Simulation summary

formula	symmetry	functional	remark	formation energy [eV/atom]	expt.
Ti2CN	P4/mmm	PBE	doubtful: it includes the strain energy of another functional's geometry	-1.3	-
SnGe3Se4	Pm	LAK	doubtful: it includes the strain energy of another functional's geometry	-0.2	-
Al2Ge2Se2S3	P3m1	rev-vdW-DF2	-	-0.7	-
NiAs-type PtSn	-	PBEsol	-	-0.6	formation enthalpy -117 kJ/mol (NiAs type, 298 K)
LaVSe2Te2	P-6m2	LDA	doubtful: it includes the strain energy of another functional's geometry	-0.7	-
PtCoAl4	I422	r2SCAN	doubtful: it includes the strain energy of another functional's geometry	-0.5	-
In2AuSb3	P-3m1	PET-OMat-S (machine-learned potential)	-	0.0	-
TiTaNbN3	C2/m	PBEsol	-	-1.4	-
MnFe2Ni3	Pmma	PET-OMat-S (machine-learned potential)	-	0.0	-
KRhIn	F-43m	SevenNet-0 (machine-learned potential)	-	0.3	-
Ag2InGaTe4	Ama2	PBE	-	-0.2	-
Y3Ga8	Immm	PET-OMat-S (machine-learned potential)	-	-0.5	-
GeGaSbS4	I-4m2	SevenNet-l3i5 (machine-learned potential)	-	-0.2	-
Zn2CrP2O9	C2	PBE+U	-	-2.3	-
B1 lithium chloride	-	PET-OMAD-S+D3(BJ) (machine-learned potential)	-	-2.0	formation enthalpy -408.6 kJ/mol (298 K)
Bi3Sb3Te4Se2	P3m1	optB88-vdW	doubtful: it includes the strain energy of another functional's geometry	-0.2	-